NaLiSe (P42/mmc)
functional: RS-DDH
calculated minimum direct energy gap: 4.082 eV

tetragonal intermetallic Nb2Pd (I4/mcm)
functional: LDA (VWN)
calculated VBM–CBM gap: 0.00 eV

tetragonal MgNa2SiSe4 (I-42m), on the lattice of Na2CdSiSe4
functional: DFT-r2SCAN
lowest zone-centre optic mode frequency (negative when imaginary): 57.87 cm⁻¹
one-third of the trace of the high-frequency dielectric tensor: 4.892
directionally averaged long-wavelength refractive index: 2.212
optical birefringence (extraordinary minus ordinary): 0.143

tetragonal intermetallic ZrNb2W (P4/mmm)
functional: DFT-HSE06
average DOS within approximately ±0.2 eV of the Fermi level: 1.051 states/eV per atom
⟨vF⟩: 4.766 10⁵ m/s

orthorhombic tungsten titanium carbide WTi3C4 (Amm2)
functional: PET-OMAD-S (machine-learned potential)
lowest zone-centre optic mode frequency (negative when imaginary): 116.1 cm⁻¹

tetragonal intermetallic WPtRh (I4mm)
functional: vdW-DF3-opt1
mean atomic volume: 14.8 Å³/atom

Cd2Hg2ZnTe5 (Cm)
functional: PET-MAD-S 1.6 (machine-learned potential)
remark: without LO-TO splitting
highest phonon wavenumber at q = 0 (without LO–TO splitting): 172 cm⁻¹

rhombohedral intermetallic Ag2Ni3In (R-3m), on the lattice of Mg2Ni3In
functional: mBEEF
average DOS within approximately ±0.2 eV of the Fermi level: 0.740 states/eV per atom

orthorhombic sodium bismuth tin oxide NaBiSn2O6 (Imm2)
functional: MACE-MPA-0 (machine-learned potential)
heat of formation: -1.67 eV atom⁻¹

LiAlSn (F-43m), on the lattice of LiAlGe
functional: DFT (LDA)
VRH Poisson's ratio: 0.332
speed of sound (longitudinal, polycrystalline): 5.834 km/s
isotropic aggregate VS: 2.928 km/s
θD from elastic constants: 378.6 K

rhombohedral Ca2AsPS6 (R3)
functional: HSE12
calculated VBM–CBM gap: 3.78 eV

Au, +1.5% uniaxial strain along [111], other dimensions held
functional: DFT (LDA)
average DOS within approximately ±0.2 eV of the Fermi level: 0.295 states/eV per atom
⟨vF⟩: 13.12 10⁵ m/s
Drude ħω_p (rms average over x, y and z): 8.744 eV
free-carrier plasma energy in the ab plane: 8.766 eV
unscreened plasma frequency along c: 8.699 eV
direction-averaged ρλ: 8.579 10⁻¹⁶ Ω m²
measured: unstrained Au (Fm-3m): plasma energy = 9.1 eV (Drude plasma energy), plasma energy = 8.6 eV (Drude model)